Computed values

| Compound | Space group | Case | Method | Remark | Result | expt. |
|---|---|---|---|---|---|---|
| Mo1 Pt1 Rh1 W1 | Pmmm | - | DFT (PBEsol) | - | bulk modulus B 315 GPa | - |
| Al1 Ga1 Se4 Y6 | C2/m | +1.5% equibiaxial strain in (001) | hybrid DFT (HSE06) | - | calculated VBM–CBM gap 0.00 eV | - |
| Gd3 O1 Sc1 | Pm-3m | -1.2% equibiaxial strain in (001) | DFT (PBEsol) | not the ground state; without LO-TO splitting | highest-frequency Γ mode without LO–TO splitting 343 cm^-1 | - |
| Al1 C2 Hf2 Zr3 | P3m1 | - | DFT (r2SCAN) | - | DOS near E_F (about ±0.2 eV) 0.383 states/eV per atom | - |
| Cs2YbCl4 | I4/mmm | - | SevenNet-0 (machine-learned potential) | - | atomic volume 36.2 Å3/atom | - |
| Li2HgI4 | P-42m | - | DFT (PBEsol) | - | bulk modulus B 12 GPa | - |
| Ge1 Si3 | P-4m2 | under an applied pressure of 0.5 GPa | Tersoff (force field) | - | atomic volume 20.5 Å3/atom | - |
| CaTi2O4-type magnesium aluminum oxide | - | - | hybrid DFT (HSE06) | doubtful: it includes the strain energy of another functional's geometry | relative total energy (Fd-3m phase taken as zero) 106.0 meV per atom | - |
| kesterite Cu2ZnGeTe4 | - | - | HISS | - | calculated E_g (direct) 1.264 eV | - |
| Cu2SiSe3 | Imm2 | at 0.5 GPa | DFT (r2SCAN) | without LO-TO splitting | highest-frequency Γ mode without LO–TO splitting 430 cm^-1 | - |
| Sc2PdCuAl4 | Amm2 | - | DFT (r2SCAN) | - | electron-phonon coupling constant λ 0.211; mean free path l_e of conduction electrons at 300 K 11.81 nm | - |
| wurtzite GaN | P63mc | +2.4% uniaxial strain along [11-20] | DFT (PBEsol) | - | calculated E_g (direct) 1.778 eV | unstrained GaN (P63mc): band gap 3.4 eV (bulk) |
| Cd2HgZnTe4 | Cm | - | Stillinger-Weber (force field) | - | G_VRH 18.64 GPa; Young's modulus E in the Hill approximation 49.15 GPa; VRH Poisson's ratio 0.318; longitudinal sound velocity v_l (polycrystalline) 3.304 km s⁻¹; polycrystalline shear wave velocity 1.705 km s⁻¹; Debye temperature Θ_D from the average sound velocity 178.3 K | - |
| Cs1 I2 | C2/m | - | DFT (r2SCAN) | - | lowest Γ-point phonon frequency excluding acoustic modes (imaginary reported as negative) 14.26 cm^-1; mean electronic dielectric constant ε_∞ 4.054; orientationally averaged refractive index in the long-wavelength limit 2.014 | - |
| Al1 Ga1 In3 Sb5 | R3m | - | DFT (PBEsol) | - | atomic volume 32.3 Å3/atom | - |
| Ca6 S5 Te1 | C2/m | - | DFT (PBEsol) | - | static dielectric constant ε_0 12.7 | - |
| In1 Pt1 Rh1 Ti1 | I-4m2 | in the unit cell of ScRhPtIn | DFT (PBEsol) | - | intrinsic resistivity at 300 K 99.3 uOhm cm | - |
| S2 Se6 Sn2 Ti1 Zr1 | Cm | - | GW (G₀W₀@r2SCAN) | doubtful | calculated VBM–CBM gap 1.03 eV | - |
| AlB2N3 | Imm2 | at 10 GPa | DFT (r2SCAN) | - | calculated VBM–CBM gap 3.65 eV | - |
| Ga1 Ge1 Mn1 | P4/nmm | - | DFT (r2SCAN) | - | DOS near E_F (about ±0.2 eV) 0.507 states/eV per atom; spin polarisation in the vicinity of the Fermi level -23.99 %; maximum local spin moment 3.316 μ_B | ordered moment 1.66 μB (Cu2Sb type, for Mn, M(I) site) |
| Pd2 Y1 Zr1 | Amm2 | - | BEEF-vdW | - | DOS near E_F (about ±0.2 eV) 0.748 states/eV per atom; average band velocity magnitude at E_F 3.323 10⁵ m/s | - |
| Pt4GeSi | P4/mmm | - | MACE-MPA-0 (machine-learned potential) | without LO-TO splitting | highest-frequency Γ mode without LO–TO splitting 340 cm^-1 | - |
| Li4 Sb2 Sr1 | R-3m | - | DFT (PBEsol) | - | orientationally averaged refractive index in the long-wavelength limit 3.097 | - |
| TiPd2 | I4/mmm | - | TPSS | - | atomic volume 15.2 Å3/atom | - |
| Co2 Ni1 Sn2 | P3m1 | - | DFT (PBEsol) | - | bulk modulus B 158 GPa | - |
| Ga1 In3 S2 Se2 | R3m | under an applied pressure of 3 GPa | HSE06+D3(BJ) | - | calculated VBM–CBM gap 1.61 eV | - |
| Co1 Cu2 Ni3 Sn2 | Fmmm | - | MACE-MPA-0 (machine-learned potential) | - | polycrystalline shear wave velocity 2.584 km s⁻¹; Debye temperature Θ_D from the average sound velocity 363.1 K | - |
| Ga2 La1 Pd2 Y1 | P-3m1 | in the unit cell of LaScPd2Ga2 | DFT (r2SCAN) | - | mean nearest-neighbour distance 2.753 Å; average Y-site bond length (12 nearest neighbors) 2.998 Å | - |
| scheelite scandium vanadate | - | - | DFT (r2SCAN) | - | theoretical density 4.249 g cm⁻³; mean nearest-neighbour distance 1.804 Å; unit-cell edge length a 4.851 Å; c 10.62 Å; average Sc-site bond length (8 nearest neighbors) 2.228 Å | ScVO4 (I41/amd): density 3600 kg/m³, or 3.6 g/cm³ |
| TaNb2Pd3 | P4/mmm | - | DFT (PBEsol) | - | atomic volume 15.8 Å3/atom | - |
| V5Ni | P2/m | - | PET-OMat-S (machine-learned potential) | - | atomic volume 13.0 Å3/atom | - |
| Bi1 Sc1 Zr1 | P4/nmm | - | MACE-MPA-0 (machine-learned potential) | - | C44 19.24 GPa; VRH Poisson's ratio 0.350 | - |